Computed values

crystal & symmetry & experiment & functional & formation energy [eV per atom] \\
\hline
B$_6$NiSc$_2$ & No. 127 & - & PBE & -0.61 \\
MgO$_2$V & No. 166 & - & r2SCAN & -2.60 \\
copper trifluoride & No. 167 & - & r2SCAN & -1.66 \\
Br$_4$F$_2$Rb$_2$V & No. 139 & - & r2SCAN+U+rVV10 & -1.99 \\
B$_6$Cs$_2$H$_6$ & No. 225 & - & r2SCAN & -0.37 \\
H$_4$O$_7$P$_2$ & No. 1 & H4O7P2 (phase not stated): formation enthalpy -2241 kJ/mol (298 K) & r2SCAN+rVV10 & -1.73 \\
Li$_3$Lu$_3$O$_{12}$W$_2$ & No. 230 & - & HSE06 & -2.78 \\
AgCs$_2$I$_3$ & No. 36 & - & PBE & -1.12 \\